First-principles data

Rb2BeO2 (Ibam) was studied in DFT (PBEsol), where its transverse speed of sound in a polycrystal equals 1.784 km/s and its elastic Debye temperature equals 231.1 K.
Au3YGe (#99) was studied in GAM, where its volume equals 22 Å³/atom.
Within r2SCAN meta-GGA, PdCu5Ir4 (#10) is found to have a density of states within about 0.4 eV of the Fermi level of 0.664 states/eV per atom, a highest zone-centre vibration of the computed cell of 250.8 cm⁻¹ and an energy of mixing from Ir2Pd3 and Ir2Cu3 in the R-3m structure of -35.22 meV/atom.
AlTi2TaB8 (#191) was studied in MS-PBEl (remark: doubtful: it includes the strain energy of another functional's geometry), where its energy of formation equals -0.7 eV/atom.
Within HSE06 hybrid DFT, Na4TlI5 (Immm) is found to have a theoretical smallest direct gap of 3.857 eV.
Within HSEsol, AlZnAsS (#160) (ε_biax = +3% in the (10-10) plane) is found to have a theoretical smallest direct gap of 1.716 eV.
Within vdW-DF3-opt2, Hf3In3Al2 (P-62m) is found to have a volume of 20 Å³/atom.
BiCuAg (#216) was studied in HISS, where its density of states within about 0.4 eV of the Fermi level equals 0.313 states/eV per atom.
ScRuNiZn (Pmmm) was studied in HSE06 hybrid DFT (remark: doubtful: it includes the strain energy of another functional's geometry), where its energy of formation equals -0.5 eV/atom.
AuMn (#123) was studied in r²SCAN+rVV10, where its density of states within about 0.4 eV of the Fermi level equals 0.429 states/eV per atom and its largest spin moment on one atom equals 4.187 μB. Experimentally, it has an ordered moment of 3.5 μB (distorted CsCl type, for Mn).
Ga3AgAs2Se2 (#115) was studied in HSE06 hybrid DFT, where its energy of formation equals -0.5 eV/atom.
Within DFT (PBEsol), Ag2CuGd3O6 (#12) is found to have an energy of formation of -2.3 eV/atom.
Ti2N2S (P-3m1) was studied in TPSS, where its density of states within about 0.2 eV of the Fermi level equals 0.042 states/eV per atom.
Within rVV10, hexagonal GST-147 (+2.4% strain along [1-100], no Poisson relaxation) (remark: without LO-TO splitting) is found to have a top optical phonon of 154 cm-1.
Co4Fe3Ge (#123) was studied in DFT (PBEsol), where its energy of formation equals -0.1 eV/atom.
Within DFT (PBEsol), VNi2Al3 (P4/mmm) is found to have a volume of 12 Å³/atom.